## otherwise hydrogen-terminated Si(001) 2x1 surface with non-rebonded SB-type steps, reaction SiHCl3(g) → SiCl3* + H* (dissociative adsorption) at two neighbouring atoms of a step's edge (bare Si and bare Si), surface supercell of 4.73 nm²
r2SCAN+rVV10 results
remark: its electronic state is in doubt
d(Si–Si) at the TS (bond formed): 3.06 Å
transition-state interatomic distance of the H–Si bond made in the reaction: 2.15 Å
transition-state interatomic distance of the Si–H bond broken in the reaction: 1.58 Å
lower bound on the imaginary frequency of the transition state: 474 1/cm